Simulation summary

| Formula | System | Theory | Remark | Thermodynamically stable charge state for all Fermi levels in the gap of amorphous InGa3Zn2O8 [e] |
|---|---|---|---|---|
| an O vacancy near the interface of amorphous HfO2 on amorphous InGa3Zn2O8 | 4.4 Å into the amorphous HfO2 from interface 1, at a site bonded to 3 Hf | HSE | one site in one model; shallow levels aren't counted; the defect moves or rebonds away from this site; a lower structure may be missing | 2 |
| H_i point defect near the interface of a-Al2O3 on a-InGa3Zn2O8 | amorphous InGa3Zn2O8 layer, 1.5 Å away from interface 2, bonded to 1 oxygen when the charge is +1, and to 1 aluminum and 1 zinc when it is -1 | r²SCAN | one site in one model; shallow levels aren't counted | 1 |